Simulation summary

formula, symmetry, system, method, result
Cd2In2Te5(40-3) surface, C2, -, the study of adsorption in HSE06+D4 (starting from r2SCAN+rVV10's structures), ΔE_ads of O (HSE06-D4) 1.88 eV; ΔE_ads of S (HSE06-D4) 0.27 eV; E_ads(O) − E_ads(S) (HSE06+D4) 1.61 eV
SrCu2O4(001) surface, I4_1/a, slab: large, the study of adsorption in HSE06+D4 (starting from r2SCAN's structures), ΔE_ads of O (HSE06-D4) 2.72 eV